With DFT (PBEsol), we obtain for AlCdB$_{4}$ (Immm) a resistivity ρ at 300 K of 5.8 micro-ohm cm.
With DFT (PBEsol), we obtain for ordered W$_{0.375}$Mo$_{0.625}$ (P$\bar{4}$m2) a resistivity ρ at 300 K of 6.5 micro-ohm cm.
Calculations on Ti3Ru4Ta (Pmmm) with DFT (PBEsol) yield a resistivity ρ at 300 K of 12.2 micro-ohm cm.
Calculations on ZnCu$_{2}$Au (P4/mmm) with DFT (PBEsol) yield a resistivity ρ at 300 K of 4.7 micro-ohm cm.
With r2SCAN meta-GGA, we obtain for Ta$_{3}$HfC$_{2}$As$_{2}$ (P3m1) a resistivity ρ at 300 K of 21.0 micro-ohm cm.
Calculations on C54 TiSi2 (Fddd) (+0.8% biaxial strain in the (100) plane) with r2SCAN meta-GGA yield a resistivity ρ at 300 K of 11.9 micro-ohm cm. Measurements on unstrained TiSi2 (C54, Fddd) find a resistivity of 15 μΩ cm (approximate).
Calculations on SrCa2Ag (P4mm) with DFT (PBEsol) yield a resistivity ρ at 300 K of 18.6 micro-ohm cm.
With DFT (PBEsol), we obtain for MgPtRhHf (I$\bar{4}$m2) a resistivity ρ at 300 K of 9.2 micro-ohm cm.